{"compound": "TiSiNbGe3", "space_group": "C2, #5", "system": "(100)-oriented surface, film 4.3 angstroms in thickness", "method": "r²SCAN", "average nearest-neighbour interatomic distance [angstrom]": 2.604, "extent of the slab's atomic coordinates along the surface normal [angstrom]": 2.953, "shortest interatomic distance [angstrom]": 2.569}
{"compound": "Sr5Au2O8", "space_group": "I4/mmm", "method": "HSE06", "average nearest-neighbour interatomic distance [angstrom]": 2.196, "length of lattice vector a [angstrom]": 8.324, "lattice constant c [angstrom]": 6.543, "average distance from Sr to its 8 nearest neighbors [angstrom]": 2.664}
{"compound": "Ir2Rh", "system": "(001) film, about 11 Å thick, with Co for the outermost Rh", "method": "PBEsol", "average nearest-neighbour interatomic distance [angstrom]": 2.593, "thickness t measured between outermost atomic centres [angstrom]": 9.287, "substituent–host nearest-neighbor distance in the film [angstrom]": 2.522}
{"compound": "Cs2MgI4", "space_group": "I4/mmm", "system": "(100) surface, 5.8 Å film", "method": "HSE06", "average nearest-neighbour interatomic distance [angstrom]": 3.118, "extent of the slab's atomic coordinates along the surface normal [angstrom]": 4.396, "shortest interatomic distance [angstrom]": 2.794}
{"compound": "HgMnSe2", "space_group": "R-3m, #166", "system": "(11-20)-oriented surface, film 10.0 angstroms in thickness", "method": "r²SCAN", "average nearest-neighbour interatomic distance [angstrom]": 2.569, "extent of the slab's atomic coordinates along the surface normal [angstrom]": 9.191, "shortest interatomic distance [angstrom]": 2.358}
{"compound": "Al3AsSb2", "space_group": "P6_3mc, #186", "system": "(10-10)-oriented surface, film 7.3 angstroms in thickness", "method": "HSE06", "average nearest-neighbour interatomic distance [angstrom]": 2.532, "extent of the slab's atomic coordinates along the surface normal [angstrom]": 5.587, "shortest interatomic distance [angstrom]": 2.363}
{"compound": "In3P2As", "space_group": "Pmn2_1, #31", "system": "(100)-oriented surface, film 10.5 angstroms in thickness", "method": "HSE06", "average nearest-neighbour interatomic distance [angstrom]": 2.551, "extent of the slab's atomic coordinates along the surface normal [angstrom]": 9.118, "shortest interatomic distance [angstrom]": 2.510}
{"compound": "RuMnSe2", "space_group": "P-4m2, #115", "system": "two-dimensional (2D) nanosheet, 2-layer stack", "method": "rVV10", "average nearest-neighbour interatomic distance [angstrom]": 2.468, "thickness t measured between outermost atomic centres [angstrom]": 8.854, "mean interlayer spacing ⟨d⟩ [angstrom]": 5.716}
{"compound": "CuGd", "system": "(110)-oriented slab, ~12 Å thick, outermost Cu replaced by In", "method": "PBEsol", "average nearest-neighbour interatomic distance [angstrom]": 2.941, "thickness t measured between outermost atomic centres [angstrom]": 10.42, "substituent–host nearest-neighbor distance in the film [angstrom]": 2.994}
{"compound": "Ga2Mn2Si", "space_group": "P-3m1, #164", "system": "(0001)-oriented surface, film 10.0 angstroms in thickness", "method": "r²SCAN", "average nearest-neighbour interatomic distance [angstrom]": 2.473, "extent of the slab's atomic coordinates along the surface normal [angstrom]": 8.872, "shortest interatomic distance [angstrom]": 2.355}
{"compound": "Ti3Se", "space_group": "Cmcm", "system": "(010) surface, 4.7 Å film", "method": "r²SCAN", "average nearest-neighbour interatomic distance [angstrom]": 2.622, "extent of the slab's atomic coordinates along the surface normal [angstrom]": 2.932, "shortest interatomic distance [angstrom]": 2.618}
{"compound": "beta-tungsten monoboride", "space_group": "Cmcm, #63", "system": "(100)-oriented surface, film 9.5 angstroms in thickness", "method": "r²SCAN", "average nearest-neighbour interatomic distance [angstrom]": 2.067, "extent of the slab's atomic coordinates along the surface normal [angstrom]": 7.902, "shortest interatomic distance [angstrom]": 1.808}
{"compound": "SnLaMg2Ge", "system": "(100)-oriented slab, ~9 Å thick, outermost Mg replaced by In", "method": "PBEsol", "average nearest-neighbour interatomic distance [angstrom]": 2.822, "thickness t measured between outermost atomic centres [angstrom]": 7.334, "substituent–host nearest-neighbor distance in the film [angstrom]": 2.920}
{"compound": "VSn2", "space_group": "I4/mcm", "system": "(101) surface, 6.2 Å film", "method": "r²SCAN", "average nearest-neighbour interatomic distance [angstrom]": 2.688, "extent of the slab's atomic coordinates along the surface normal [angstrom]": 4.930, "shortest interatomic distance [angstrom]": 2.652}
{"compound": "Na3Ba3As2Bi", "space_group": "P-62m, #189", "system": "(10-10)-oriented surface, film 7.1 angstroms in thickness", "method": "HSE06", "average nearest-neighbour interatomic distance [angstrom]": 3.067, "extent of the slab's atomic coordinates along the surface normal [angstrom]": 6.069, "shortest interatomic distance [angstrom]": 2.967}
{"compound": "Pt2SnSe6", "space_group": "P-31m, #162", "system": "two-dimensional (2D) nanosheet, 2-layer stack", "method": "HSE06+D3", "average nearest-neighbour interatomic distance [angstrom]": 2.519, "thickness t measured between outermost atomic centres [angstrom]": 8.854, "mean interlayer spacing ⟨d⟩ [angstrom]": 6.069}
{"compound": "SnSr2S3", "space_group": "C2/c, #15", "system": "(001)-oriented surface, film 11.9 angstroms in thickness", "method": "PBEsol", "average nearest-neighbour interatomic distance [angstrom]": 2.733, "extent of the slab's atomic coordinates along the surface normal [angstrom]": 10.42, "shortest interatomic distance [angstrom]": 2.601}
{"compound": "CaHfN2", "space_group": "R-3m", "system": "(10-10) surface, 9.4 Å film", "method": "r²SCAN", "average nearest-neighbour interatomic distance [angstrom]": 2.127, "extent of the slab's atomic coordinates along the surface normal [angstrom]": 8.506, "shortest interatomic distance [angstrom]": 1.949}
{"compound": "NiCu4Al2", "space_group": "Cm", "system": "(010) surface, 8.9 Å film", "method": "r²SCAN", "average nearest-neighbour interatomic distance [angstrom]": 2.455, "extent of the slab's atomic coordinates along the surface normal [angstrom]": 7.309, "shortest interatomic distance [angstrom]": 2.366}
{"compound": "NiCo4", "space_group": "I4/m, #87", "system": "(110)-oriented surface, film 11.6 angstroms in thickness", "method": "PBEsol", "average nearest-neighbour interatomic distance [angstrom]": 2.385, "extent of the slab's atomic coordinates along the surface normal [angstrom]": 10.58, "shortest interatomic distance [angstrom]": 2.312}
{"compound": "LaCN2F", "space_group": "Cmcm, #63", "system": "(100)-oriented surface, film 3.8 angstroms in thickness", "method": "r²SCAN", "average nearest-neighbour interatomic distance [angstrom]": 1.674, "extent of the slab's atomic coordinates along the surface normal [angstrom]": 2.587, "shortest interatomic distance [angstrom]": 1.228}
{"compound": "In2Sc4O", "space_group": "I4/mmm, #139", "system": "(001)-oriented surface, film 15.1 angstroms in thickness", "method": "r²SCAN", "average nearest-neighbour interatomic distance [angstrom]": 2.484, "extent of the slab's atomic coordinates along the surface normal [angstrom]": 12.33, "shortest interatomic distance [angstrom]": 2.164}
{"compound": "Sn2Se3Te", "space_group": "Pmn21", "system": "sheet, 1 layer", "method": "r²SCAN+D3(BJ)", "average nearest-neighbour interatomic distance [angstrom]": 2.745, "thickness t measured between outermost atomic centres [angstrom]": 3.373, "length of lattice vector a [angstrom]": 3.904, "unit-cell edge length b [angstrom]": 6.727}
{"compound": "Tl2MgSiTe4", "space_group": "I-42m, #121", "system": "(100)-oriented surface, film 4.2 angstroms in thickness", "method": "HSE06", "average nearest-neighbour interatomic distance [angstrom]": 2.813, "extent of the slab's atomic coordinates along the surface normal [angstrom]": 2.780, "shortest interatomic distance [angstrom]": 2.533}